First-principles data

* tetragonal GeO2, neutral O-site vacancy, 24-atom cell, Ge-rich: LDA (remark: doubtful: it includes the strain energy of another functional's geometry) E_form 2.12 eV
* GeSb2Se2Te2 in R3m, neutral Te-site vacancy (6-fold site), 28-atom cell, from the pure elements: r2SCAN (remark: doubtful: it includes the strain energy of another functional's geometry) E_form 1.62 eV